Calculated properties

According to r2SCAN on r2SCAN+rVV10 geometries, a surface Al atom (bonded to 6 Ni and 2 Al, and to F of the adsorbate; 0.2 Å above the adsorbate-free surface's top heavy atom; one of 2 alike) beside intact adsorbed TaF5 on bare NiAl(110) (coverage 1.08 per nm²) has a net Bader charge of the aluminum atom in the ground state of 1.87 e and an Al Bader charge (core-hole state, incl. hole charge) of 0.53 e.
According to r2SCAN on r2SCAN+rVV10 geometries, a surface Al atom (bonded to 3 O, and to Cl of the adsorbate; 0.1 Å below the adsorbate-free surface's top heavy atom) beside reacted HCl (split into Cl (on Al) and H (on O)) on bare, unpassivated amorphous Al₂O₃ (coverage 0.90 per nm²) (remark: one small patch, and a learned potential made the glass; other products may be lower) has a net Bader charge of the aluminum atom in the ground state of 2.46 e and an Al Bader charge (core-hole state, incl. hole charge) of 2.87 e.
At the r²SCAN level, a H interstitial neighboring an O atom occupying a N lattice site in AlN (charge 0) shows a 2-atom average of the Al net atomic charge (Bader) at 3.6 Å from the defect center of 2.40 e, a Bader charge of one N atom 3.9 Å from the defect center of -2.40 e and a Bader charge of one Al atom 4.2 Å from the defect center of 2.40 e.
According to r2SCAN on r2SCAN+rVV10 geometries, a surface Al atom (bonded to 6 Ru and 3 Al, and to F of the adsorbate; level with the adsorbate-free surface's top heavy atom) beside reacted MoF6 (split into F5Mo (on Al and Ru) and F (on Al and Ru)) on clean RuAl(110) surface (coverage 1.00 per nm²) (remark: other products may be lower) has a net Bader charge of the aluminum atom in the ground state of 2.02 e and an Al Bader charge (core-hole state, incl. hole charge) of 0.86 e.
At the r2SCAN on r2SCAN+rVV10 geometries level, an Al atom (bonded to 2 C and Cl, and to 3 Cu of the surface) of intact adsorbed AlMe2Cl on pristine Cu(111) (coverage 1.14 per nm²) shows a net Bader charge of the aluminum atom in the ground state of 2.17 e, an Al Bader charge (core-hole state, incl. hole charge) of 1.69 e and a core-hole-induced increase in the adsorbate's Bader electron count (overestimates CT) of 1.09.
According to r²SCAN, aluminum interstitial in amorphous SiO₂ (charge +3, mean over cells' lowest sites) (remark: a learned potential made the glass) has a net Bader charge of Al of 2.60 e and a total magnetic moment of 0 Bohr magnetons.
At the r2SCAN on r2SCAN+rVV10 geometries level, a surface Al atom (bonded to 7 Al, and to Cl of the adsorbate; 0.3 Å above the adsorbate-free surface's top heavy atom) beside the adsorbed product of the step MoO2Cl2 → MoOCl2* + O* on bare Al(111) (coverage 0.91 per nm²) (remark: the product may have lower forms) shows a net Bader charge of the aluminum atom in the ground state of 0.51 e and an Al Bader charge (core-hole state, incl. hole charge) of -0.70 e.
According to r²SCAN, Al on Mo's site in amorphous Mo2C (mean over sites) (remark: a learned potential made the glass) has a net Bader charge of Al of 1.64 e, an atomic volume of Al from Bader analysis of 7.0 Å3, a local moment on the Al atom of 0.0 Bohr magnetons and a shortest interatomic distance from Al of 2.17 Å.
At the r²SCAN level, Al on Ga's site at the inversion domain boundary of the type IDB* on (10-10) in GaN in P63mc (charge 0) shows a QTAIM charge of Al in the site adjacent to the fault plane of 2.50 e, a distance between aluminum and its closest atom, for Al on the site nearest the fault plane of 1.884 Å, a net atomic charge of Al from Bader analysis, far from the fault of 2.50 e, a d_NN(Al) far from the fault of 1.896 Å and a defect relaxation volume away from the fault, in the bulk-like region of -2.0 Å3.
At the r²SCAN level, an Al atom occupying a Hf lattice site neighboring an Al atom occupying a Hf lattice site in monoclinic HfO₂ in P2₁/c (charge -2, atom: Al with 6 O at 1.87 to 2.21 Å, part of the defect) shows a net Bader charge on Al in the ground state of 2.52 e.